Calculated properties

Ta2TiRuO8 in P2/m by PBE -> average volume per atom 11 Å³/atom
orthorhombic ZrGeO₄ (zirconium orthogermanate) in Pmn2₁, no. 31 by CHGNet 0.3.0 (machine-learned potential) -> bulk modulus 191 GPa; vs experiment: ZrGeO4 (I41/a): bulk modulus = 238 GPa
cubic TaSe₂ (tantalum(IV) selenide) in Pa-3, no. 205 by LDA -> mass per unit volume 9.154 g/cm³, mean NN distance 2.571 Å, a-axis lattice constant 6.265 Å, average distance from the Se site to its 3 nearest neighbors 2.571 Å; vs experiment: TaSe2 (α): density = 8.6 g/cm³
ZrTa5C6 in P2/m, -2% biaxial strain in the (001) plane by PET-OMAD-S (machine-learned potential) -> strain energy per atom 12.71 meV/atom, mean in-plane normal stress in the tension-positive convention -9.311 GPa
SbNbTe4 in Cmmm by PBEsol -> mass per unit volume 6.179 g/cm³, mean NN distance 2.790 Å, a-axis lattice constant 9.931 Å, lattice constant b 9.942 Å, lattice parameter c 3.948 Å, average distance from the Te site to its 3 nearest neighbors 2.874 Å
orthorhombic GaAlAsBi in I2₁2₁2₁, no. 24 by PET-OMAD-S (machine-learned potential) -> Hill shear modulus 27.13 GPa, Hill Young's modulus EH 69.15 GPa, Voigt-Reuss-Hill Poisson ratio ν_VRH 0.274, isotropic aggregate VP 3.853 km/s, polycrystalline transverse sound velocity 2.148 km/s, Debye temperature derived from elastic moduli 237.8 K
cuprite (dicopper oxide) by HSEsol -> calculated Eg (direct) 2.022 eV; vs experiment: band gap = 2.1 eV (cuprite)
tetragonal RuMnV₂ in P4/mmm, no. 123 by SevenNet-l3i5 (machine-learned potential) -> Hill shear modulus 73.97 GPa, Hill Young's modulus EH 205.3 GPa, elastic stiffness coefficient c11 405.4 GPa, elastic stiffness coefficient c12 241.5 GPa, elastic stiffness coefficient c13 254.6 GPa, elastic stiffness coefficient c33 424.9 GPa